DFT results

formula & case & functional & remark & log10 of the rate constant in cm³ molecule⁻¹ s⁻¹ (100 °C, high-pressure limit) & log10 of the rate constant in cm³ molecule⁻¹ s⁻¹ (200 °C, high-pressure limit) & log10 of the rate constant in cm³ molecule⁻¹ s⁻¹ (300 °C, high-pressure limit) & log10 of the rate constant in cm³ molecule⁻¹ s⁻¹ (400 °C, high-pressure limit) \\
\hline
gas-phase silylation reaction GaF3 + Si2H6 → Ga(SiH3)F2 + SiH3F & - & transition-state theory with Eckart tunneling on PW6B95-D3(BJ)//ωB97X-D3(BJ) & not checked against measurements & -18.3 & -17.4 & -16.8 & -16.4 \\
gas-phase ligand exchange WH2Cp2 + SiH2Cl2 → WHCp2Cl + SiH3Cl & - & transition-state theory with Eckart tunneling on r²SCAN-D4//ωB97X-D3(BJ) & not checked against measurements & -33.9 & -29.8 & -27.1 & -25.2 \\
gas-phase reaction HfCpCl3 + SiH(OSiH3)3 → HfHCpCl2 + SiCl(OSiH3)3 & second reactant: a molecular model of a hydride; surface modeled: silica & transition-state theory with Eckart tunneling on PW6B95-D3(BJ)//ωB97X-D3(BJ) & not checked against measurements; another of the model's groups binds in the highest saddle, which may lie too low & -25.9 & -24.2 & -23.0 & -22.1 \\
BBr3 + HCl → BBr2Cl + HBr (gas-phase protonolysis) & - & transition-state theory with Eckart tunneling on PW6B95-D3(BJ)//ωB97X-D3(BJ) & the same calculation in ωB97M-V missed its lab check on rates & -24.4 & -22.0 & -20.3 & -19.2 \\
the gas-phase abstraction SiH2Cl2 + H → SiH2Cl + HCl & - & transition-state theory with Eckart tunneling on r²SCAN-D4//ωB97X-D3(BJ) & part of the path wasn't followed, so the barrier may be higher & -15.2 & -14.1 & -13.4 & -12.9 \\
gas-phase reaction WF6 + cyclo[OSiH2OSiH2OSiH2OSiH2] → W(OSiH2OSiH2OSiH2OSiH2F)F5 & second reactant: a molecular model of a siloxane ring of four Si; surface modeled: silica & transition-state theory with Eckart tunneling on ωB97M-V//ωB97X-D3(BJ) & not checked against measurements; part of the path wasn't followed, so the barrier may be higher & -26.3 & -24.0 & -22.5 & -21.5 \\
gas-phase silylation reaction SiBr4 + SiH4 → SiH3SiBr3 + HBr & - & transition-state theory with Eckart tunneling on r²SCAN-D4//ωB97X-D3(BJ) & not checked against measurements & -44.5 & -37.7 & -33.2 & -30.0 \\
gas-phase silylation reaction MoCl4 + SiHCl3 → Mo(SiCl3)Cl3 + HCl & - & transition-state theory with Eckart tunneling on PW6B95-D3(BJ)//ωB97X-D3(BJ) (ωB97X-V for some structures) & not checked against measurements & -34.9 & -30.6 & -27.7 & -25.7 \\
gas-phase reaction C6H5NH2 + cyclo[OSiH2OSiH2OSiH2OSiH2] → C6H5NHSiH2OSiH2OSiH2OSiH2OH & second reactant: a molecular model of a siloxane ring of four Si; surface modeled: silica & transition-state theory with Eckart tunneling on PW6B95-D3(BJ)//ωB97X-D3(BJ) & not checked against measurements & -33.8 & -30.1 & -27.6 & -25.8 \\
addition channel of the gas-phase VOCl3 + HCl reaction leading to V(OH)Cl4 & - & transition-state theory with Eckart tunneling on r²SCAN-D4//ωB97X-D3(BJ) & not checked against measurements; may be far slower at low pressure & -25.3 & -22.7 & -21.1 & -19.8 \\
the gas-phase reaction Si(CH3)2(N(CH3)2)2 + HOSiH2OSiH2OH → Si(CH3)2(N(CH3)2)(OSiH2OSiH2OH) + HN(CH3)2 & path: proton relay through the neighboring OH; second reactant: a molecular model of a pair of neighbouring silanols; surface modeled: silica & transition-state theory with Eckart tunneling on r²SCAN-D4//ωB97X-D3(BJ) & not checked against measurements; the direct proton transfer may be lower; a far lower saddle may exist & -27.8 & -25.9 & -24.7 & -23.8 \\
abstraction reaction SiHCl3 + SiCl3 → SiHCl2 + SiCl4 in the gas phase & - & transition-state theory with Eckart tunneling on PBE0-D3(BJ)//ωB97X-D3(BJ) & - & -22.1 & -20.4 & -19.3 & -18.4 \\
gas-phase oxidative-addition reaction [Ir(acac)(CO)] + H2O → [IrH(acac)(OH)(CO)] & acac: acetylacetonate & transition-state theory with Eckart tunneling on PW6B95-D3(BJ)//ωB97X-D3(BJ) & the same calculation in ωB97M-V missed its lab check on rates; overstated, as the saddle lies below the reactants; may be far slower at low pressure & -9.3 & -9.6 & -10.1 & -10.5 \\
AlF3 + HI → AlF2I + HF (gas-phase protonolysis) & - & transition-state theory with Eckart tunneling on PW6B95-D3(BJ)//ωB97X-D3(BJ) & the same calculation in ωB97M-V missed its lab check on rates; overstated, as the saddle lies below the reactants & -13.8 & -12.8 & -12.4 & -12.3 \\
addition channel of the gas-phase RuO4 + H2 reaction leading to RuO2(OH)2 & - & transition-state theory with Eckart tunneling on CCSD(T)//ωB97X-D3(BJ) & not checked against measurements; may be far slower at low pressure; its basis overbinds saddles with such heavy atoms, so the barrier is probably too low & -20.3 & -18.5 & -17.3 & -16.4 \\
the gas-phase insertion GeCl4 + SiF2 → GeCl3SiClF2 & - & transition-state theory with Eckart tunneling on PW6B95-D3(BJ)//ωB97X-D3(BJ) & the same calculation in ωB97M-V missed its lab check on rates; may be far slower at low pressure & -20.5 & -19.2 & -18.3 & -17.6 \\